{"formula": "tetragonal Y2CuZnSb2O2", "sg": "P-4m2", "xc": "HSE06", "D(E) averaged from about 0.2 eV below to about 0.2 eV above E_F [states/eV per atom]": 0.126}
{"formula": "RhNiAl2", "sg": "Fm-3m", "xc": "LDA", "D(E) averaged from about 0.2 eV below to about 0.2 eV above E_F [states/eV per atom]": 0.583, "average Fermi velocity [10⁵ m/s]": 5.110}
{"formula": "L12 TiRh3", "xc": "AM05", "D(E) averaged from about 0.2 eV below to about 0.2 eV above E_F [states/eV per atom]": 0.931, "average Fermi velocity [10⁵ m/s]": 4.036}
{"formula": "tetragonal Mg6CuGa", "sg": "I4/mmm", "xc": "r2SCAN", "D(E) averaged from about 0.2 eV below to about 0.2 eV above E_F [states/eV per atom]": 0.320}